Calculated properties

| formula | space group | case | functional | remark | surface formation energy [J m⁻²] |
|---|---|---|---|---|---|
| tetragonal PtPd4Cu4 intermetallic | I4/mmm | (001)-oriented surface, film 7.4 angstroms in thickness | PET-OMAD-S (machine-learned potential) | - | 1.80 |
| tetragonal yttrium scandium germanide (Y2ScGe2) | P4/mbm | (100)-oriented surface, film 3.6 angstroms in thickness | DFT (LDA) | doubtful: it includes the strain energy of another functional's geometry | 1.76 |
| ZnAlNO | Pca21 | (100) surface, 5.5 Å film | DFT-PBEsol | - | 1.40 |
| rhombohedral cadmium tin arsenide (CdSn2As2) | R-3m | (11-20)-oriented surface, film 8.1 angstroms in thickness | DFT-PBEsol | - | 0.59 |
| hexagonal cesium hydride (CsH) | P6_3/mmc | (10-10)-oriented surface, film 14.9 angstroms in thickness | SCAN+rVV10 | doubtful: it includes the strain energy of another functional's geometry | 0.24 |
| tetragonal SrMgZn intermetallic | P4/nmm | (100)-oriented surface, film 9.0 angstroms in thickness | MACE-MPA-0 (machine-learned potential) | - | 0.58 |
| tetragonal Sc2HfIr3 intermetallic | P4/mmm | (101)-oriented surface, film 11.9 angstroms in thickness | DFT-PBEsol | - | 2.38 |
| tetragonal Ta4Ru3Al intermetallic | P4/mmm | (110)-oriented surface, film 6.3 angstroms in thickness | HSEsol | doubtful: it includes the strain energy of another functional's geometry | 2.41 |